YPd3Se4 in Pm-3n, no. 223 / r2SCAN+rVV10 / ρ: 7.13 g/cm³ / cohesion energy: 4.45 eV/atom / total DOS at the Fermi energy: 0.386 per eV per atom
SmCdSn in P6_3/mmc, no. 194 / r2SCAN / enthalpy of formation: -0.65 eV/atom
Ge: the Ge(001) surface with 3 P and 3 H added, structure 0dc71e / our DFT code (PBEsol) / E − E_initial: 0.76 eV
CdI2-type VCl2 / r2SCAN+rVV10 / ρ: 3.20 g/cm³ / energy relative to competing phases: -192 meV atom⁻¹ / cohesion energy: 4.29 eV/atom [expt.: density 3.09 g/cm³ (hexagonal), cohesive energy 3.98 eV per atom (heats of formation)]
Lu3Si5/Si interface at a doping concentration of 3 × 10²⁰ cm⁻³ / our DFT code (r2SCAN) / n-type Schottky barrier height: 0.0320 eV / depth of the electron chemical potential in the slab's own bands: 0.00 eV / log10 of the n-type specific contact resistivity: -9.38 Ω cm²
Ra2TeF2 in I4/mmm, no. 139 / r2SCAN+rVV10 / cell volume per atom: 28.6 Å^3/atom
dimethylbis(methylamido)germanium(IV) at a process temperature of 120 °C / our DFT code (PBE-D3) / energy of the transition state on the oxide: -0.14 eV / reaction energy on oxide: -0.57 eV / log (base 10) of the selectivity factor for oxide: 10.8
PdIn2 in Fm-3m, no. 225 / r2SCAN / cell volume per atom: 21.8 Å^3/atom
WSe2 (dopant: Nb, doping density: 10^20.3/cm³, growth: 1100 °C at anion share 0.8) / our DFT code (r2SCAN) (remark: an upper limit) / base-10 logarithm of the compensating charge per cubic centimeter: 12
CsPt2P2 (111) in C2/m, no. 12 / r2SCAN / work function: 3.66 eV
CaRh (221) in Pm-3m, no. 221 / r2SCAN+rVV10 / work function: 2.76 eV
YNiTl in P-62m, no. 189 / r2SCAN / ρ: 9.57 g/cm³ / energy relative to competing phases: 30 meV atom⁻¹ / cohesion energy: 3.99 eV/atom / total DOS at the Fermi energy: 0.91 per eV per atom
NiAs-type BaO in P63/mmc / r2SCAN / weighted surface energy of the Wulff shape: 0.67 J m⁻² / fractional area of the dominant set of symmetry-equivalent faces on the Wulff polyhedron: 42 % / flatness of the equilibrium crystal habit: 1 / degree of elongation of the equilibrium particle shape: 1 / sphericity of the Wulff shape: 0.95 / formation energy at a particle size of 5 nm: -2.635 eV/atom
MgCu2-type BaPt2 / PBE / enthalpy of formation: -0.77 eV/atom
TlBiCl6 (100) in C2/m, no. 12 / HSE06, as a correction to r2SCAN+rVV10 / ionisation energy calculated with HSE06: 8.19 eV / electron affinity χ calculated with HSE06: 5.76 eV
MgAl6SiC4O4 in F-43m, no. 216 / r2SCAN / cell volume per atom: 11.1 Å^3/atom
Na16W5Mo3O32 in P222 / r2SCAN / cell volume per atom: 15.0 Å^3/atom
Sr3Pd2As2 in Imm2, no. 44 / r2SCAN / magnetization M: 0.00 μB/atom
CaHgO2 in R-3m, no. 166, start: r²SCAN / G0W0 from r2SCAN / G0W0-corrected r2SCAN minimum direct band gap: 4.80 eV / lowest direct bandgap relative to the fundamental bandgap (one-shot GW from r2SCAN): 0.43 eV
CuGaSe2, doped with 10^20.7 cm⁻³ Zn, grown at 800 °C with anion share 1 and copper share 1 / VASP (PBEsol) / acceptor ionization energy: 0.0408 eV / base-10 logarithm of the compensating charge per cubic centimeter: 19.92 / supersaturation (μ − μ_sat): -0.241 eV
chalcopyrite CuBS2 (110) / r2SCAN+rVV10 / semilocal IP: 5.33 eV / electron affinity E_ea calculated with a semilocal XC functional: 3.43 eV
KVO2(OH)2 in P21 / r2SCAN / cell volume per atom: 13.6 Å^3/atom
Ba2ZnBi2 in Ibam / HSE06 / theoretical min. direct gap: 0.82 eV
CaTiBr6 (0001) in P312, no. 149 / r2SCAN+rVV10 / semilocal IP: 7.27 eV / electron affinity E_ea calculated with a semilocal XC functional: 5.53 eV
Si: silicon with 3 B added and 1 Si removed, in charge state −1, structure 49ca21 / r2SCAN / E − E_initial: -1.02 eV
K12VO3(O2)(PO4)3 in P1, no. 1, non-spin-polarized / r2SCAN / cell volume per atom: 16.9 Å^3/atom
Ho2MgSe4 in Fd-3m / r2SCAN+rVV10 / cell volume per atom: 27.3 Å^3/atom
TlSrBr3 in Cmcm, no. 63 / r2SCAN+rVV10 / ρ: 5.10 g/cm³ / energy relative to competing phases: 31 meV atom⁻¹ / cohesion energy: 3.57 eV/atom
InSe: monolayer InSe with 3 S added and 1 Se removed, structure 594dd7 / our DFT code (PBEsol) / E − E_initial: 0.01 eV
FrPaO3 in Pm-3m / HSE06 / theoretical band gap: 4.53 eV
CuHg in Pm-3m, no. 221 / r2SCAN / ρ: 13.58 g/cm³ / energy relative to competing phases: 187 meV atom⁻¹ / cohesion energy: 1.99 eV/atom / total DOS at the Fermi energy: 0.25 per eV per atom
GdO(OH) in P2_1/m, no. 11 / r2SCAN / enthalpy of formation: -2.78 eV/atom